First-principles data

| Formula | Space group | Method | Minimum optical phonon frequency ω_min at the Γ point (imaginary modes negative) [cm⁻¹] |
|---|---|---|---|
| Rb₃CrO₃F₃ | R3 | HISS | 62.28 |